First-principles data

GGA-PBEsol gives bismuth telluride (Bi$_{2}$Te$_{3}$) in R-3m a theoretical band gap of 0.00 eV. Measurements on it find a band gap of 0.15 eV (tellurobismuthite).
GGA-PBEsol gives In$_{3}$Al$_{2}$Sb$_{3}$As$_{2}$ in Cm (under 2 GPa) a theoretical band gap of 0.25 eV.
TASK predicts that Ag$_{3}$AuHg$_{2}$O$_{8}$ in P-1 has a theoretical band gap of 1.01 eV.
GGA-PBEsol gives tetragonal Bi5SnBa2 in I4mm (in the Ba2AlBi5 lattice) a theoretical band gap of 0.00 eV.
HSE06 predicts that Mg4ZnCdS6 in C2 has a theoretical band gap of 2.36 eV.
HSE06 gives NiSbSe$_{4}$ in C2/m (under 2 GPa) a theoretical band gap of 0.00 eV.
HSE06 predicts that FePd$_{3}$Ag in Cmcm has a theoretical band gap of 0.00 eV.
GGA-PBEsol gives YAu$_{2}$Cu$_{3}$O$_{6}$ in C2/m (constrained to the YBi$_{2}$Cu$_{3}$O$_{6}$ lattice) a theoretical band gap of 0.00 eV.
HSE06 predicts that wolframite-type zinc tungstate (under 5 GPa) has a theoretical band gap of 4.46 eV.
GGA-PBEsol predicts that CaY$_{2}$Au$_{2}$AgIn$_{3}$ in Ima2 has a theoretical band gap of 0.00 eV.
r2SCAN+rVV10 gives TiMo3Se6Te2 in Imm2 a theoretical band gap of 0.00 eV.
PBE0@PBE gives a freestanding sheet of tin selenide (SnSe) (+6% in-plane biaxial strain) a theoretical band gap of 2.17 eV.